First-principles data

compound	space group	system	method	remark	result
AgRuScY(110) surface	P4mm	slab thickness = 4.7 Å	r²SCAN+rVV10	-	electronic DOS in a window of about ±0.2 eV centered on the Fermi energy 0.675 states/eV per atom
BaPdSbO6	P312	neutral V_O, 27-atom cell, from the pure elements	r2SCAN	-	formation energy E<sub>f</sub> 0.50 eV
PdAg2GaF6	P-1	(110) surface, 12.9 Å film	r2SCAN	doubtful: the cells may differ in a second way, such as a distortion that only some of them made, so their differences needn't come from the stated change	vacuum work function 6.27 eV
Zn<sub>2</sub>RuSi(10-10) surface	P6<sub>3</sub>/mmc	slab thickness = 6.9 Å	r2SCAN	-	surface formation energy 1.93 J/m2